Simulation summary

Within SevenNet-l3i5 (machine-learned potential), ordered Ge0.25Si0.75O2 in P321 (P321-ordered, unlike-pair fraction 12%) is found to have an energy relative to the P3 order of -4.314 meV/atom. TiZrSi2O8 in P321 (P321-ordered, unlike-pair fraction 100%) was studied in DFT-r2SCAN, where its energy relative to the P3 order equals -0.067 meV/atom.